Computed values

r2SCAN+rVV10 run on RbGdTeS in No. 59 finished: D_calc = 4.99 g/cm^3, E_compound − E_competing phases = 10 meV per atom, cohesive energy (E_coh) = 4.55 eV atom⁻¹
r2SCAN+rVV10 run on RbAlSb2 in No. 33 finished: D_calc = 4.09 g/cm^3, E_compound − E_competing phases = 8 meV per atom, cohesive energy (E_coh) = 2.96 eV atom⁻¹
r²SCAN run on Mn2O2F in Imma finished: D_calc = 4.86 g/cm^3, E_compound − E_competing phases = 50 meV per atom, cohesive energy (E_coh) = 4.88 eV atom⁻¹, N(EF) = 0.21 per eV per atom
r²SCAN run on LuOsBe in No. 194 finished: D_calc = 12.64 g/cm^3, E_compound − E_competing phases = 195 meV per atom, cohesive energy (E_coh) = 5.56 eV atom⁻¹, N(EF) = 0.54 per eV per atom
r2SCAN+U run on CoZrAs2O6 in No. 122 finished: D_calc = 4.02 g/cm^3, E_compound − E_competing phases = 62 meV per atom
r²SCAN run on KMg2NiH8 in No. 164 finished: D_calc = 1.94 g/cm^3, E_compound − E_competing phases = 70 meV per atom, cohesive energy (E_coh) = 2.49 eV atom⁻¹, N(EF) = 0.13 per eV per atom
r²SCAN run on ReTeSe in No. 216 finished: D_calc = 9.58 g/cm^3, cohesive energy (E_coh) = 4.42 eV atom⁻¹
r2SCAN+U run on Ba3Fe4O9 in No. 8 finished: D_calc = 4.51 g/cm^3
r²SCAN run on ScTh2PS4 in No. 55 finished: D_calc = 6.22 g/cm^3, E_compound − E_competing phases = 119 meV per atom, cohesive energy (E_coh) = 5.92 eV atom⁻¹, N(EF) = 0.06 per eV per atom
r2SCAN+rVV10 run on ordered Cs0.5Rb0.5Br in No. 123 finished: D_calc = 4.33 g/cm^3, E_compound − E_competing phases = 4 meV per atom, cohesive energy (E_coh) = 3.16 eV atom⁻¹
r²SCAN run on inverse Heusler TiFe2Co finished: D_calc = 7.39 g/cm^3, E_compound − E_competing phases = 40 meV per atom, cohesive energy (E_coh) = 4.90 eV atom⁻¹, N(EF) = 0.46 per eV per atom
r²SCAN run on BaAu2Se2 in No. 12 finished: D_calc = 8.20 g/cm^3
r2SCAN+rVV10 run on Cs3Au2N3 in P-3m1 finished: D_calc = 5.73 g/cm^3, E_compound − E_competing phases = 74 meV per atom, cohesive energy (E_coh) = 3.27 eV atom⁻¹
r²SCAN run on TaReO6 in No. 148 finished: D_calc = 7.25 g/cm^3, cohesive energy (E_coh) = 6.31 eV atom⁻¹
r2SCAN+U run on CoZrBr6 in R3 finished: D_calc = 4.20 g/cm^3, E_compound − E_competing phases = 4 meV per atom
r²SCAN run on V3NiSb4 in Cmcm finished: D_calc = 7.22 g/cm^3, E_compound − E_competing phases = 45 meV per atom, cohesive energy (E_coh) = 3.83 eV atom⁻¹, N(EF) = 0.10 per eV per atom
r2SCAN+U run on LiFeSiO4 in No. 7 finished: D_calc = 3.00 g/cm^3
r²SCAN run on HfMoO4(TeO3) in No. 156, ISPIN = 1 finished: D_calc = 5.75 g/cm^3, cohesive energy (E_coh) = 5.66 eV atom⁻¹
r²SCAN run on CeNiGe in Pnma finished: D_calc = 8.07 g/cm^3, E_compound − E_competing phases = -35 meV per atom, cohesive energy (E_coh) = 4.91 eV atom⁻¹, N(EF) = 0.66 per eV per atom
r²SCAN run on Cs5Al4F17 in No. 123 finished: D_calc = 4.45 g/cm^3, cohesive energy (E_coh) = 4.84 eV atom⁻¹
GGA-PBE run on B2 MgAu in Pm-3m finished: D_calc = 10.17 g/cm^3, E_compound − E_competing phases = -70 meV per atom, cohesive energy (E_coh) = 2.88 eV atom⁻¹, N(EF) = 0.28 per eV per atom
r²SCAN run on TiP2Se3S3 in No. 147 finished: D_calc = 3.14 g/cm^3, E_compound − E_competing phases = 16 meV per atom, cohesive energy (E_coh) = 3.70 eV atom⁻¹
GGA-PBE run on Ca2SnTe2I2 in No. 166 finished: D_calc = 4.30 g/cm^3, E_compound − E_competing phases = 24 meV per atom, cohesive energy (E_coh) = 3.30 eV atom⁻¹
r²SCAN run on LiCaLa3Ge3 in No. 162 finished: D_calc = 4.96 g/cm^3, cohesive energy (E_coh) = 4.18 eV atom⁻¹, N(EF) = 0.11 per eV per atom